SrAg<sub>3</sub>Ge (space group No. 129) by r2SCAN meta-GGA → unscreened plasma energy of free electrons 4.18 eV, least unscreened plasma energy over polarisations 3.50 eV, lowest plasmon 8.61 eV, plasmonic quality −ε1/ε2 at 633 nm 0.16, sunlight absorbed by an opaque piece 38 %, daylight through a 10 nm film 23 %
YMgAu<sub>4</sub>Al<sub>2</sub> (space group No. 166) by r2SCAN meta-GGA → unscreened plasma energy of free electrons 6.00 eV, least unscreened plasma energy over polarisations 5.09 eV, lowest plasmon 12.71 eV, plasmonic quality −ε1/ε2 at 633 nm 1.1, sunlight absorbed by an opaque piece 26 %, daylight through a 10 nm film 34 %
Pd<sub>5</sub>In<sub>6</sub> (space group No. 71) by r2SCAN meta-GGA → unscreened plasma energy of free electrons 5.54 eV, least unscreened plasma energy over polarisations 4.79 eV, lowest plasmon 11.86 eV, plasmonic quality −ε1/ε2 at 633 nm 0.51, sunlight absorbed by an opaque piece 31 %, daylight through a 10 nm film 37 %
ordered SrIn<sub>0.5</sub>Al<sub>3.5</sub> (space group No. 115) by r2SCAN meta-GGA → unscreened plasma energy of free electrons 4.27 eV, least unscreened plasma energy over polarisations 2.04 eV, lowest plasmon 12.49 eV, sunlight absorbed by an opaque piece 39 %, daylight through a 10 nm film 13 %, width of hyperbolic range 0.27 eV
LiPtBi<sub>2</sub> (space group No. 164) by r2SCAN meta-GGA → unscreened plasma energy of free electrons 5.27 eV, least unscreened plasma energy over polarisations 3.93 eV, lowest plasmon 14.24 eV, plasmonic quality −ε1/ε2 at 633 nm 0.36, sunlight absorbed by an opaque piece 36 %, daylight through a 10 nm film 21 %
In11Sn (space group P6/mmm) by r2SCAN meta-GGA → unscreened plasma energy of free electrons 8.40 eV, least unscreened plasma energy over polarisations 7.78 eV, lowest plasmon 11.20 eV, plasmonic quality −ε1/ε2 at 633 nm 2.7, sunlight absorbed by an opaque piece 9 %, daylight through a 10 nm film 14 %
MgAlB14 (space group Imma) by r2SCAN meta-GGA → unscreened plasma energy of free electrons 2.75 eV, least unscreened plasma energy over polarisations 2.19 eV, sunlight absorbed by an opaque piece 70 %, daylight through a 10 nm film 73 %, width of hyperbolic range 0.21 eV, mean interband ε2 from 800 to 2500 nm 5.5
LaNi<sub>2</sub>Sn<sub>2</sub> (space group No. 139) by r2SCAN meta-GGA → unscreened plasma energy of free electrons 4.61 eV, least unscreened plasma energy over polarisations 4.30 eV, lowest plasmon 12.96 eV, sunlight absorbed by an opaque piece 49 %, daylight through a 10 nm film 36 %, width of hyperbolic range 0.00 eV